{"formula": "BiK4Na2Sb", "sg": "P-6m2", "xc": "sX-LDA", "calculated minimum direct band gap [eV]": 0.336}
{"formula": "HfSn2S6", "case": "sheet, +2.4% biaxial strain in its plane", "xc": "r2SCAN", "calculated minimum direct band gap [eV]": 1.702}
{"formula": "Mg5SSeTe3", "sg": "R3m", "case": "-1.2% [1-100] uniaxial strain", "xc": "HSE06", "calculated minimum direct band gap [eV]": 2.453, "strain energy per atom [meV per atom]": 0.595, "axial stress under uniaxial loading (tensile positive) [GPa]": -0.514}
{"formula": "HgMgSe3TeZn2", "sg": "Cm", "case": "(001) plane strained biaxially by +3%", "xc": "HSE06", "calculated minimum direct band gap [eV]": 1.686, "harmonic average of the effective mass of holes over crystal directions [m_0]": 0.314, "strain energy per atom [meV per atom]": 7.903, "average in-plane stress (σxx + σyy)/2 (tensile > 0) [GPa]": 1.594}
{"formula": "AgHgO2PS2", "sg": "C2", "xc": "HSE06", "calculated minimum direct band gap [eV]": 3.255, "harmonic average of the effective mass of holes over crystal directions [m_0]": 0.883}
{"formula": "B4BiAsSb2", "sg": "Amm2", "case": "+1.6% biaxial strain in the (001) plane, other dimensions held", "xc": "HSE06", "calculated minimum direct band gap [eV]": 0.973, "50th-percentile optical transition energy [eV]": 5.389, "strain energy per atom [meV per atom]": 7.041, "average in-plane stress (σxx + σyy)/2 (tensile > 0) [GPa]": 3.986}
{"formula": "SrCu6F8", "sg": "R-3", "xc": "evGW0@r2SCAN", "calculated minimum direct band gap [eV]": 1.958}
{"formula": "B3 beryllium sulphide", "case": "biaxially strained by +2% in the (001) plane, cell otherwise fixed", "xc": "LDA (VWN)", "calculated minimum direct band gap [eV]": 5.261}
{"formula": "Cu2In2S5Zn", "sg": "P1", "xc": "HSE06", "calculated minimum direct band gap [eV]": 1.010}
{"formula": "BiHRbY", "sg": "R3m", "case": "cell parameters taken from RbInBiH", "xc": "MS2", "calculated minimum direct band gap [eV]": 1.563}
{"formula": "O2PbSr", "sg": "P-3m1", "case": "cell parameters taken from BaSrO2", "xc": "PBEsol", "calculated minimum direct band gap [eV]": 1.029}
{"formula": "Sr3GeO", "sg": "Pnma", "case": "+1.2% uniaxial strain along [010]", "xc": "rMS-RPBEl", "calculated minimum direct band gap [eV]": 0.511}